DFT results

| formula | case | method | remark | fluorine–hafnium bond length [angstrom] |
|---|---|---|---|---|
| HfO2(-111) (monoclinic, fluorinated, F coverage 18.3 nm⁻²) | surface F atom (bonded to Hf; level with the surface's top heavy atom; one of 3 alike) | r2SCAN+rVV10 | the surface is metastable, as it has a lower form | 1.89 |